Computed values

compound & symmetry & system & functional & remark & surface energy [J m⁻²] \\
\hline
orthorhombic iron tetraboride & - & (010) facet, 5.3 Å film & MACE-MPA-0 (machine-learned potential) & - & 3.33 \\
monoclinic Nb$_2$CN & C2/m & (010) facet, 7.9 Å film & DFT (r2SCAN) & doubtful: it includes the strain energy of another functional's geometry & 2.79 \\